Simulation summary

We ran r²SCAN on InRhVO₆ [Pmmn] and found that its density is 5.54 g/cc, its energy relative to the most stable decomposition products is 51 meV atom⁻¹, its cohesive energy of the solid is 5.07 eV per atom and its total density of states (TDOS) at EF is 0.10 per eV per atom.

When Sc3BBi [Pm-3m] is calculated with r²SCAN, the density is 5.77 g/cc, the cohesive energy of the solid is 4.76 eV per atom and the total density of states (TDOS) at EF is 0.557 per eV per atom.